Within r²SCAN+rVV10, planar-constrained hexagonal h-AlN with 4.17% of the cations replaced by Sr and 4.17% by Ti (no applied stress, one SQS realization with cell contents Al44Sr2Ti2N48) is found to have a Bader charge of Al (average) of 2.52 e, a Bader charge of Sr (average) of 1.35 e, a Bader charge of Ti (average) of 2.07 e and a Bader charge of N (average) of -2.45 e.